Computed values

Within r2SCAN with HSE06 band edges, Gd on Pb's site in PbZrO3 [Pbam] (on the 4h site with 8 O neighbours at a mean 2.73 Å, in the growth that favours it most, with chemical potentials relative to the elements of -5.82 eV for Gd and 0 eV for Pb) (remark: the guest's 4f shell is frozen; not checked against measurements) is found to have a defect formation energy of the +1 charge state for E_F at the valence band edge of -1.86 eV, a defect formation energy of the -1 charge state for E_F at the valence band edge of 5.32 eV and a defect formation energy at mid-gap of 0.07 eV.
Within r2SCAN+rVV10//rev-vdW-DF2, the reaction 5 Ni2Al3(s) + Ni(iPr-amd)2(g) → 11 NiAl(s) + 4 AlN(s) + 15/2 C(s) + 17/2 CH4(g) (iPr-amd: N,N'-diisopropylacetamidinate) (remark: this method missed its lab check, putting depositions too far uphill) is found to have a ΔE_rxn (electronic) of -16.55 eV, a ΔG_rxn (200 °C, each gas at 1 bar) of -21.85 eV, a ΔG_rxn (300 °C, each gas at 1 bar) of -22.79 eV and a ΔG_rxn (400 °C, each gas at 1 bar) of -23.70 eV.